Within r2SCAN meta-GGA, the H–Fe complex (H_i–Fe_Ga) in beta-gallia (C2/m) (6-fold O-coordinated Ga site, mean distance 2.00 Å, total magnetic moment 5 μB for q = +1 and 4 μB for q = 0, metastable configuration for q = +1) (remark: the host also self-traps holes; such values missed their lab check) is found to have a PL FWHM (0 K, hole capture, initial charge 0) of 0.50 eV. Within LDA on r2SCAN+rVV10 geometries, a short-circuited RuAl(110)/Hf0.5Zr0.5O2(001)/RuAl(110) capacitor with a ferroelectric Pca2_1 film (thickness 8 cation planes, ordered alloy, CsCl-structured RuAl at the film's in-plane lattice, abrupt single-domain model, polarization from the cubic fluorite reference, 1/2 F per outermost cation added at the top interface, P pointing down, away from the top interface) (remark: not checked against measurements) is found to have an Ez in the film (+z along the out-of-plane polarization) of 0.9 MV/cm. An H atom (of a hydroxyl; nearest O at 0.982 and 1.99 Å; its O has Zn at 2.09 Å (which has 3 O), In at 2.33 Å (6 O), In at 2.35 Å (6 O)) at interstitial H (charge -1; as a hydroxyl; nearest metals Zn at 2.4 Å, Zn at 2.6 Å, In at 2.7 Å, In at 2.8 Å and In at 2.8 Å) in amorphous In-Zn-O with In:Zn = 2:1 was studied in LAK on r2SCAN geometries (remark: such values missed their lab check, which had only other elements; a learned potential made the glass; it may ionize in a larger cell; metals trap two of the electrons, and in HSE06 such forms are almost never as stable as charge +1), where its quadrupolar coupling C_Q(²H) equals 0.243 MHz and its ηQ equals 0.03. Cl on Te's site in BiSbTe3 (P2/m) (an ordered alloy, on the 1e site with 2 Sb + 4 Bi neighbours at a mean 3.23 Å, with the pure elements as reservoirs) was studied in r2SCAN+rVV10 with HSE06 band edges (remark: an unsure finite-size correction; not checked against measurements), where its defect formation energy E^f for a mid-gap Fermi level equals -1.02 eV and its lowest-formation-energy charge state at midgap equals 1 e. Within PBE0-D3(BJ)//ωB97X-D3(BJ), the product complex of the gas-phase ligand exchange Mo(CH2CHCH2)Cp(CO)2 + TiCl4 → MoCpCl(CO)2 + Ti(CH2CHCH2)Cl3 (2S+1 = 1) (remark: not checked against measurements) is found to have an enthalpy minus the summed enthalpies of the isolated reactants, all at 298 K of 43.3 kJ/mol. Within HSE06 + one-dimensional multiphonon theory, Cu on Zn's site next to a vacancy of O in wurtzite ZnO (P63mc) (net spin 1 μB at charge +2 and 0 μB at charge +1) (remark: such values missed their lab check badly, and real capture can be far faster) is found to have a direct NMP electron capture cross section, 300 K, charge state +2 of 1.7e-13 cm², a direct NMP electron capture cross section, 150 K, charge state +2 of 3.5e-13 cm², a direct NMP electron capture cross section, 450 K, charge state +2 of 1e-13 cm², an electron capture coefficient Cn at 300 K by direct multiphonon capture, initial charge state +2 of 4e-06 cm³/s and an Eσ for electron capture near 300 K, initial charge state q = +2 of -0.03 eV. One triplet O2 molecule in amorphous Al2O3 (at one cell's lowest site, centred 1.65 Å from the nearest atom of the undisturbed glass, closest contact O to Al 2.55 Å) was studied in PBE0-D3(BJ) on r2SCAN+rVV10 geometries (remark: not checked against measurements; a learned potential made the glass; bonds of the glass change; the search can miss sites where the gas takes an electron or reacts), where its insertion energy (from the gas phase, negative when bound) equals 0.57 eV. Within DD-PBE0 on HSE06 geometries, Mg on Si's site next to Ti on Si's site in 4H-SiC (P63mc) (4H polytype, charge 0, spin 1, on the quasi-cubic site of Si and the quasi-cubic site of Si, about C1 symmetry, nucleus: C with 3 Si at 1.84 to 1.87 Å and 1 Mg at 2.14 Å, 3.5 Å from the atom with the most spin) (remark: the ground state is unsure) is found to have an A_iso(¹³C) of 15.4 MHz, a dipolar part of the ¹³C hyperfine interaction, (A∥ − A_iso)/2 of 19.9 MHz and a N↑ − N↓ in the atom's Voronoi cell of 0.421 electrons. gaseous Cr(CO)5(CNMe) (name: pentacarbonyl(methyl isocyanide)chromium) was studied in ωB97M-V without VV10//ωB97X-D3(BJ) (remark: not checked against measurements), where its mean static electronic polarizability volume α′ equals 21.8 Å³. An O atom (bonded to 3 Ga; 3.81 Å from the defect) at an O vacancy holding one H (charge -1; as H on metal; the missing O was bonded to 1 In and 2 Ga; nearest metals Ga at 1.4 Å, Ga at 1.6 Å, In at 2.4 Å, Ga at 2.9 Å and Ga at 3.4 Å) in amorphous In-Ga-O with In:Ga = 1:5 was studied in HSE06 on r2SCAN geometries (remark: such values missed their lab check; a learned potential made the glass; metals trap two of the electrons, and in HSE06 such forms are almost never as stable as charge +1), where its C_Q (e²qQ/h) of ¹⁷O equals 4.83 MHz. An O atom (neighbours In at 2.05 Å (which has 6 O), In at 2.08 Å (6 O), In at 2.15 Å (6 O), Zn at 2.49 Å (5 O)) in a-In–Ga–Zn–O with cation ratio In:Ga:Zn = 1:1:2 (defect-free, melt-quenched sample 5, broadened by 1 eV, energy scale aligned to the experimental peak of ZnO) was studied in r2SCAN with half a core hole (remark: such values missed their lab check; a learned potential made the glass), where its E_onset (O K-edge, σ = 0.25 Mb) equals 531.43 eV, its intensity-weighted mean energy of the O K-edge absorption (528–548 eV) equals 538.37 eV, its energy of the 1st of 3 peaks in the oxygen K-edge X-ray absorption spectrum equals 533.5 eV, its O K-edge absorption peak energy (2nd of 3 peaks) equals 537.6 eV and its oxygen K-edge NEXAFS peak position (3rd peak out of 3) equals 540.3 eV. Within CCSD(T)//ωB97X-D3(BJ), the gas-phase dissociative ionization e⁻ + HfCl3(SMe) → HfCl3 + SMe⁺ (rearranged) + 2 e⁻ (remark: not checked against measurements) is found to have a minimum energy thermochemically required for the reaction at 0 K of 11.75 eV. A W atom occupying a Hf lattice site (WHf) in polar orthorhombic hafnium dioxide (Pca21) (charge -2, spin 1, about C1 symmetry, nucleus: W with 6 O at 2.09 to 2.32 Å and 1 Hf at 2.88 Å, part of the defect and with the most spin) was studied in HSE06 hybrid DFT (remark: transition-metal guests' couplings missed their lab check; this charge is never the stable one; the electron may be partly the host's own; the orbital term is left out, and may be large; the isotropic part lacks core polarization; in a test radical the isotropic part was over 25% off the all-electron value), where its b(¹⁸³W) (hyperfine tensor with A∥ = a + 2b) equals 7.14 MHz. An O atom (neighbours Ga at 1.85 Å (which has 4 O), Zn at 2.06 Å (4 O), In at 2.08 Å (5 O)) in amorphous In-Ga-Zn oxide (In:Ga:Zn = 3:1:2) (defect-free, quenched sample 6, 1 eV broadening, energy scale calibrated to ZnO's measured peak) was studied in LAK with a full core hole on r2SCAN geometries (remark: not checked against measurements; a learned potential made the glass), where its O K-edge absorption cross section at the 1st of 2 peaks equals 1.10 Mb and its O K-edge XANES peak height (absolute cross section, 2nd of 2 peaks) equals 0.47 Mb. Within ωB97M-V/SMD//B3LYP-D4, the aqueous cleavage of the Si-O bond of Si(OH)3-OSi(OH)2F (a cluster model of SiO2) by acid hydrolysis with H3O⁺ (3 further explicit waters, etchant at 1 mol/L, associative path) (remark: this method missed its lab check; probably too high, as the hydronium must stay beside the bond) is found to have a ΔG(separated reactants → reactant complex) at 25 °C of 35.2 kJ/mol, a relative Gibbs energy of TS1 (Si-O bond forming and H transfer, 25 °C, separated reactants taken as zero) of 65.5 kJ/mol, a ΔG for forming the first intermediate, an adduct, from the separate reactants at 25 °C of 59.4 kJ/mol, a free energy of the second transition state (2 hydrogen transfers) with respect to the isolated reactants at 25 °C of 84.8 kJ/mol, a Gibbs free energy of the second intermediate (adduct) relative to the separated reactants at 25 °C of 84.6 kJ/mol and a ΔG(separated reactants → product complex) at 25 °C of 52.2 kJ/mol. Within LAK on r2SCAN geometries, an O atom (bonded to 1 In and 2 Ga; 3.44 Å from the defect) at interstitial H (charge +1; as a hydroxyl; nearest metals In at 2.6 Å, In at 2.8 Å, In at 2.8 Å, Ga at 3.3 Å and In at 3.6 Å) in amorphous In-Ga-O with In:Ga = 2:1 (remark: such values missed their lab check; a learned potential made the glass) is found to have a C_Q (e²qQ/h) of ¹⁷O of 5.35 MHz. The band of the antisymmetric deformation of CH3 bonded to Si (6 modes per cell) at the reacting site after the step SiMe3(NMe2) → SiMe3* + NMe2* on W(110) with O occupying threefold hollows at half-monolayer coverage, (2×1) (in-plane cell area of 1.1 nm²) was studied in rev-vdW-DF2 (remark: such values missed their lab check in r2SCAN+rVV10; the product may have lower forms), where its intensity-weighted band center in the harmonic approximation equals 1407 cm⁻¹. The H–O complex (H_i–O_N) in wurtzite aluminium nitride (P63mc) (overall spin moment 0 μB when the defect charge is +2, 1 μB when it is +1, metastable arrangement when it is +2) was studied in DD-r2SCAN (remark: one charge is never the lowest (negative U); the pair isn't bound at some charges; the carrier changes its orbital on the way; one vibration describes it poorly; such barriers missed their lab check, and real ones can be far lower), where its classical barrier for hole capture at charge state +1 (configuration-coordinate diagram) equals 0.00 eV. Within harmonic transition-state theory on RPBE//rev-vdW-DF2, the reaction Al(N(CH3)2)(iPr-amd)* → Al(iPr-amd)* + N(CH3)2* on Al/Cu-terminated η2-CuAl(001) (axes b < c < a) (iPr-amd: N,N'-diisopropylacetamidinate) is found to have a base-10 logarithm of the forward reaction rate constant in s⁻¹ at 200 °C of 5.5, a base-10 logarithm of the forward reaction rate constant in s⁻¹ at 300 °C of 7.0, a base-10 logarithm of the forward reaction rate constant in s⁻¹ at 400 °C of 8.1 and a lg(k_rev/s⁻¹) at 300 °C, site-normalised, unit coverages of 12.5. Within PBE0-D3(BJ)/SMD//B3LYP-D4, Si–O scission in Si(OH)F2-OH by H2PO4⁻(aq) (plus 3 explicit H2O, etchant conc. 1 M, proceeding associatively) (remark: this method missed its lab check; the change with temperature is unreliable) is found to have a common logarithm of the transition-state theory (TST) rate per bond per second in 1 molar etchant at 80 °C of 5.8 and a common logarithm of the transition-state theory (TST) rate per bond per second in 1 molar etchant at 160 °C of 6.4. gaseous Rh(OH)2 (name: dihydroxorhodium) was studied in binary-encounter-Bethe (BEB) theory on G0W0 levels//ωB97X-D3(BJ) (remark: not checked against measurements), where its total electron-impact ionization cross section at 10 eV equals 0.0758 Å², its total electron-impact ionization cross section at 12 eV equals 0.603 Å², its total electron-impact ionization cross section at 15 eV equals 1.93 Å², its total electron-impact ionization cross section at 20 eV equals 4.12 Å², its total electron-impact ionization cross section at 30 eV equals 7.07 Å² and its total electron-impact ionization cross section at 50 eV equals 9.65 Å². Within PBEsol on HSE06 geometries, an Y atom occupying a Zr lattice site (YZr) in zircon-type ZrSiO4 (charge 0, spin 1/2, about C1 symmetry, nucleus: Si with 4 O at 1.60 to 1.66 Å, 1.66 Å from the atom with the most spin) (remark: the defect's images may have set the spin's place) is found to have a N↑ − N↓ in the atom's Voronoi cell of -0.005 electrons. One impact of a neutral 25 eV H atom on WS2 in the monolayer limit (normal incidence, impact parameter 0.49 Å to a topmost S and 1.42 Å to W at 1.6 Å below the top, T = 0 K) was studied in r2SCAN molecular dynamics (remark: the pseudopotentials make the closest collision's repulsion too low; one trajectory, not a mean), where its final kinetic energy of the remaining atoms after 600 fs equals 4.64 eV, its final ΔE_pot (t = 600 fs) equals 5.40 eV and its time-integrated power lost through damping to the surrounding solid at the end of the 600 fs trajectory equals 0.80 eV. the product complex of the gas-phase ligand exchange Ta((CH3)3CN)(N(CH3)2)3 + BCl3 → Ta((CH3)3CN)(N(CH3)2)2Cl + BCl2N(CH3)2 (2S+1 = 1) was studied in ωB97M-V//ωB97X-D3(BJ) (remark: not checked against measurements), where its enthalpy minus the summed enthalpies of the isolated reactants, all at 298 K equals -276.5 kJ/mol. Within r2SCAN meta-GGA, Ag at the Mo(110)/TaN(0001) coincidence interface with N-terminated WC-type TaN (1.05 nm² of interface per solute atom, surface cell ratio 15:14, relative rotation 0.4°, residual TaN strain 1.4% / -0.7%) (remark: not checked against measurements; an idealized interface, with no sites tried inside the TaN) is found to have a solute binding energy at the most stable site relative to a substitutional site in bulk Mo, negative if bound of -0.51 eV. Within r2SCAN meta-GGA, an O atom (bonded to 2 In and 1 Zn; 3.79 Å from the defect) at an O vacancy (charge +2; the missing O was bonded to 1 Ga and 2 Zn; nearest metals Zn at 2.1 Å, Ga at 2.1 Å, Zn at 2.9 Å, In at 2.9 Å and Ga at 3.1 Å) in a-InGaZnO4 cooled at a rate of 3 × 10¹² K/s (remark: not checked against measurements; a learned potential made the glass; includes a lasting rearrangement of the glass; without the cell's charged background, about 0.2 eV higher per unit of positive charge; with the core hole its sign may differ) is found to have an O 1s binding energy shift in the initial-state approximation, relative to the O mean in the pristine film of -0.14 eV and an O 1s BE shift (initial state only, same atom, defective minus pristine) of -0.16 eV. Within transition-state theory on RPBE//r2SCAN+rVV10, the reaction OH* + EtOH → OEt* + H2O (surface group's replacement) on α-cristobalite SiO2(101) surface with 4.9 single silanol groups/nm² (in-plane supercell area of 1.63 nm²) (remark: not checked against measurements) is found to have a log10 of the barrier-crossing rate in s⁻¹ per vacant site from the gas phase at 100 °C and 1 Torr of -19.5, a log10 of the barrier-crossing rate in s⁻¹ per vacant site from the gas phase at 200 °C and 1 Torr of -15.3, a log10 of the barrier-crossing rate in s⁻¹ per vacant site from the gas phase at 300 °C and 1 Torr of -12.6, a log10 of the barrier-crossing rate in s⁻¹ per vacant site from the gas phase at 400 °C and 1 Torr of -10.6, a lg(k/s⁻¹) for passage over the barrier from the adsorbed state at 100 °C of -11.5 and a lg(k/s⁻¹) for passage over the barrier from the adsorbed state at 200 °C of -6.6. an O vacancy near the interface of amorphous SiO2 on β-Ga2O3(-201) (1.2 Å into the β-Ga2O3 from interface 2, at a site bonded to 3 Ga + 1 Si) was studied in TASK (remark: one site in one model; not converged with the cell's size; the same calculation in HSE06 missed its lab check), where its disproportionation energy U_eff for 2 D^q → D^(q+1) + D^(q−1), q = +1 equals -0.84 eV. Within ωB97M-V/SMD//B3LYP-D4, the second transition state in the aqueous cleavage of the W-O bond of WO2(OH)-OWO2OH (a cluster model of WO3) by HBr (3 further explicit waters, etchant at 1 mol/L, its parts already together, a path on which the metal first binds the new group; at this point: 2 H transfers) is found to have a Wiberg index of the scissile W–O bond to the leaving group of 0.91, a partial charge on the central W from IAO population analysis of 1.93 e and a partial charge on the leaving oxygen from intrinsic atomic orbital analysis of -0.84 e. Within rev-vdW-DF2, the reaction ZrCp2Cl2* + AlI2* → ZrCp2Cl* + AlClI2* on Al-terminated D023-ZrAl3(110) (remark: this method puts whole depositions too far uphill) is found to have a reaction energy E_rxn, non-interacting separate adsorbates of -0.46 eV. An ordered monolayer of C6H6O (R-OH → RO* + ½ H2, R = phenyl) on bare Ir(111) (3.93 molecules per nm², 2 per cell) was studied in rev-vdW-DF2 (remark: this kind of calculation missed its lab check; such tilts were far too large; a ring has leant over, and binds through its carbons), where its average chain tilt angle with respect to the surface normal equals 60 deg. the aqueous cleavage of the Si-Si bond of SiH(OSiH3)(SiH3)-SiH3 (a cluster model of silicon's native oxide) by water (helped by H3PO4) (plus 3 explicit H2O, etchant conc. 1 M, proceeding associatively) was studied in LC-ωPBE-D3(BJ)/SMD//B3LYP-D4 (remark: this method missed its lab check; the change with temperature is unreliable), where its common logarithm of the transition-state theory (TST) rate per bond per second in 1 molar etchant at 80 °C equals -8.8 and its common logarithm of the transition-state theory (TST) rate per bond per second in 1 molar etchant at 160 °C equals -6.8.